silylated amorphous SiO2 at coverages of 2.1 nm⁻² for OSi(CH3)3 and 2.1 nm⁻² for OH, band of the symmetric C-H stretch of CH3 bonded to Si (9 modes per cell), cell area 1.5 nm² by r²SCAN+rVV10 (remark: one small patch, and a learned potential made the glass) -> mean length of the stretching bonds 1.094 Å, Cartesian force constant between the bond's two atoms (along the bond) 30.0 eV/Å²
hydroxylated m-HfO2(-111) surface (OH coverage: 2.3 nm⁻² terminal, 2.3 nm⁻² bridging), band of the O-H stretch of OH bonded to two Hf (the higher in wavenumber of 2 such; one mode per cell) at the reacting site after the step O-HfCl3* + H2O → O-HfCl2(OH)* + HCl (earlier: HfCl4 binds at O-H and loses Cl as HCl), cell area 1.3 nm² by rev-vdW-DF2 (remark: the product may have lower forms) -> mean length of the stretching bonds 0.974 Å